Q: What does DFT-r2SCAN give for orthorhombic HfO<sub>2</sub> in Pca2<sub>1</sub>, No. 29 (polar orthorhombic structure, axes b < c < a, in tension along [010], other stresses relaxed)?
A: The true stress σ at a tensile strain of 15% is 42.8 GPa, the true stress σ at a tensile strain of 16.2% is 42.4 GPa and the true stress σ at a tensile strain of 17.5% is 40.6 GPa.

Q: What does RPBE give for rhombohedral GeTe in R3m, No. 160 (polar rhombohedral structure, in tension along [2-1-13], other stresses relaxed)?
A: The true stress σ at a tensile strain of 10% is 0.72 GPa and the true stress σ at a tensile strain of 12.5% is 0.65 GPa.

Q: What does DFT-r2SCAN give for an ordered alloy with Te on 1 of 8 N sites in AlN in P63mc (wurtzite structure, neutral Al8N7Te cell of symmetry P3m1, in tension along [0001], other stresses relaxed) (remark: the structure may change to another form before the highest stress)?
A: The true stress σ at a tensile strain of 19.6% is 24.7 GPa, the true stress σ at a tensile strain of 20% is 24.5 GPa, the true stress σ at a tensile strain of 20.6% is 24.2 GPa, the true stress σ at a tensile strain of 21.2% is 23.6 GPa and the true stress σ at a tensile strain of 22.5% is 21.7 GPa.

Task: estimate the RPBE result for ZnO in P63mc (wurtzite structure, under a constant hydrostatic pressure of 8 GPa, in tension along [0001], other stresses relaxed, stress and strain counted from the hydrostatic state).
Answer: true stress σ at a tensile strain of 21.2% 25.4 GPa and true stress σ at a tensile strain of 22.5% 13.2 GPa

Task: estimate the DFT-r2SCAN result for cubic AsB in F-43m, No. 216 (in uniaxial strain normal to (110), lateral lattice held).
Answer: true stress σ at a tensile strain of 1.2% 3.85 GPa, true stress σ at a tensile strain of 3% 9.03 GPa, true stress σ at a tensile strain of 6% 16.4 GPa, true stress σ at a tensile strain of 9% 22.1 GPa, true stress σ at a tensile strain of 12% 26.5 GPa and true stress σ at a tensile strain of 15% 29.7 GPa

Q: What does DFT-PBEsol give for tetragonal O<sub>2</sub>Si in P4<sub>1</sub>2<sub>1</sub>2, No. 92 (α-cristobalite structure, in tension along [100], other stresses relaxed)?
A: The true stress σ at a tensile strain of 1% is 0.47 GPa, the true stress σ at a tensile strain of 2.5% is 1.18 GPa, the true stress σ at a tensile strain of 5% is 2.50 GPa, the true stress σ at a tensile strain of 6.2% is 3.15 GPa and the true stress σ at a tensile strain of 7.5% is 4.43 GPa.

Task: estimate the RPBE result for cubic BeSe in F-43m, No. 216 (in tension along [100], other stresses relaxed).
Answer: true stress σ at a tensile strain of 15% 15.1 GPa, true stress σ at a tensile strain of 17.5% 17.4 GPa, true stress σ at a tensile strain of 20% 19.6 GPa, true stress σ at a tensile strain of 22.5% 21.6 GPa, true stress σ at a tensile strain of 25% 23.5 GPa and true stress σ at a tensile strain of 27.5% 25.2 GPa

Task: estimate the DFT-PBEsol result for hexagonal BN in P6<sub>3</sub>mc, No. 186 (wurtzite structure, in tension along [10-10], other stresses relaxed).
Answer: true stress σ at a tensile strain of 12.8% 71.9 GPa, true stress σ at a tensile strain of 13.1% 71.7 GPa and true stress σ at a tensile strain of 13.8% 69.6 GPa

Task: estimate the RPBE result for an ordered alloy with Mg substituting for 1 of 8 In atoms in InP in F-43m, No. 216 (neutral In7MgP8 cell of symmetry F-43m, in tension along [111], other stresses relaxed).
Answer: true stress σ at a tensile strain of 15% 9.18 GPa, true stress σ at a tensile strain of 16.2% 9.05 GPa and true stress σ at a tensile strain of 17.5% 7.63 GPa

Q: What does DFT-r2SCAN give for orthorhombic CMo<sub>2</sub> in Pbcn, No. 60 (ζ-Fe2N-type structure, axes a < c < b, in tension along [010], other stresses relaxed)?
A: The true stress σ at a tensile strain of 1% is 3.82 GPa, the true stress σ at a tensile strain of 2.5% is 9.16 GPa, the true stress σ at a tensile strain of 5% is 17.1 GPa, the true stress σ at a tensile strain of 7.5% is 23.6 GPa and the true stress σ at a tensile strain of 10% is 28.8 GPa.

Task: estimate the DFT-r2SCAN result for tetragonal Si<sub>2</sub>W in I4/mmm, No. 139 (C11b structure, in tension along [111], other stresses relaxed) (remark: past the first instability in r2SCAN).
Answer: true stress σ at a tensile strain of 19.7% 39.8 GPa and true stress σ at a tensile strain of 20% 40.3 GPa

Task: estimate the DFT-PBEsol result for monoclinic O<sub>2</sub>Zr in P2<sub>1</sub>/c, No. 14 (baddeleyite structure, axes a < b < c, β = 99°, in tension along [010], other stresses relaxed).
Answer: true stress σ at a tensile strain of 11.2% 25.2 GPa, true stress σ at a tensile strain of 11.6% 25.2 GPa, true stress σ at a tensile strain of 11.9% 25.0 GPa and true stress σ at a tensile strain of 12.2% 24.8 GPa